{"formula": "orthorhombic Si4TiW", "sg": "Amm2, No. 38", "case": "uniaxial strain ε = -3.6% along [001]", "xc": "r2SCAN meta-GGA", "volume per atom [Å³ per atom]": 13.7}
{"formula": "Cu3In4Sn", "sg": "P4mm", "xc": "PBE+D3(BJ)", "volume per atom [Å³ per atom]": 19.4}
{"formula": "orthorhombic GeHfSiV", "sg": "Pmm2, No. 25", "xc": "SevenNet-l3i5 (machine-learned potential)", "remark": "doubtful: it relaxed to a cell whose proportions differ from the given one's by over 8%", "volume per atom [Å³ per atom]": 16.4}
{"formula": "orthorhombic GeSi7VW3", "sg": "Imm2, No. 44", "xc": "SevenNet-0 (machine-learned potential)", "volume per atom [Å³ per atom]": 13.7}
{"formula": "tetragonal Ba2O6TiZr", "sg": "P4/mmm, No. 123", "case": "biaxially strained by +2% in the (100) plane", "xc": "PET-MAD-S 1.6 (machine-learned potential)", "volume per atom [Å³ per atom]": 14.2}
{"formula": "hexagonal AlB5N6", "sg": "P-62m, No. 189", "xc": "r²SCAN+D3(BJ)", "volume per atom [Å³ per atom]": 9.5}
{"formula": "cubic FePd2Rh", "sg": "Fm-3m, No. 225", "xc": "BLYP", "volume per atom [Å³ per atom]": 15.5}
{"formula": "Rb8SnGeS8", "sg": "F-43m", "case": "+0.5% uniaxial strain along [001]", "xc": "MACE-MPA-0 (machine-learned potential)", "volume per atom [Å³ per atom]": 34.0}
{"formula": "tetragonal CdMg2O4Zn", "sg": "P4/mmm, No. 123", "case": "biaxially strained by -1.5% in the (001) plane", "xc": "DFT-LDA", "volume per atom [Å³ per atom]": 10.2}
{"formula": "monoclinic FeNbTe4", "sg": "P2/m, No. 10", "xc": "rev-vdW-DF2", "volume per atom [Å³ per atom]": 25.4}
{"formula": "rhombohedral Ge2SSe", "sg": "R-3m, No. 166", "xc": "r²SCAN+rVV10", "volume per atom [Å³ per atom]": 20.6}
{"formula": "tetragonal F4In2Ni", "sg": "I4/mmm, No. 139", "xc": "r2SCAN meta-GGA", "remark": "not the ground state", "volume per atom [Å³ per atom]": 16.5}